According to r²SCAN, a melt-quenched W2N film of about 10 Å thickness between two fcc Rh(111) crystals (minimum energy among 3 small samples, stack listed from the bottom, parallel close-packed rows, electrodes aligned with each other) (remark: a learned potential made the glass) has a mean Bader charge of the interlayer's W atoms of 0.91 e and a mean Bader charge of the interlayer's N atoms of -1.52 e.